Computed values

We ran r²SCAN on 4H-SiC:S (P63mc, 1.56% of C sites, [S] = 7.6×10²⁰ cm⁻³) (periodic array of neutral dopants, site beside 4 Si (hexagonal), at the undoped r2SCAN lattice, site symmetry m) (remark: not checked against measurements; another form is close in energy, and other methods may prefer it) and found that its mean S nearest-neighbour bond length is 2.240 Å, its d_min(S–NN) is 2.158 Å, its d_max(S–NN) is 2.479 Å, its displacement Δr of S relative to the host lattice site is 0.08 Å, its average distance from the original host atom to its nearest neighbors before substitution is 1.886 Å and its average linear lattice strain if the cell were allowed to relax is 0.283 %.